{"compound": "CsInO2", "space_group": "R-3m", "method": "r2SCAN meta-GGA", "remark": "without LO-TO splitting", "highest zone-center phonon [cm-1]": 463}
{"compound": "Sr2SnI6", "space_group": "C2/m", "method": "DFT-LDA", "remark": "without LO-TO splitting", "highest zone-center phonon [cm-1]": 153}
{"compound": "TiCu2Ga", "space_group": "P6_3/mmc", "method": "SevenNet-l3i5 (machine-learned potential)", "remark": "without LO-TO splitting", "highest zone-center phonon [cm-1]": 240}
{"compound": "1T-HfSe2", "space_group": "P-3m1", "system": "ε_[11-20] = -2.4%, uniaxial", "method": "HSE06+D3(BJ)", "remark": "without LO-TO splitting", "highest zone-center phonon [cm-1]": 240}
{"compound": "Ba2Co2OSe2F2", "space_group": "I4/mmm", "method": "r2SCAN meta-GGA", "remark": "without LO-TO splitting", "highest zone-center phonon [cm-1]": 393}
{"compound": "PbAl2S4", "space_group": "I422", "method": "DFT (PBEsol)", "remark": "without LO-TO splitting", "highest zone-center phonon [cm-1]": 498}
{"compound": "CaLa2VO6", "space_group": "R-3", "method": "HSE06 hybrid DFT", "remark": "without LO-TO splitting", "highest zone-center phonon [cm-1]": 705}
{"compound": "CaCdNH", "space_group": "P6_3mc", "method": "SevenNet-0 (machine-learned potential)", "remark": "without LO-TO splitting", "highest zone-center phonon [cm-1]": 1080}